ordered Mg0.5Zn0.375Cd0.125Se [C2], uniaxial [001] strain of +4.5%, laterally clamped | MACE-MPA-0 (machine-learned potential) | strain energy per atom: 12.30 meV per atom | uniaxial stress σ (positive in tension): 3.237 GPa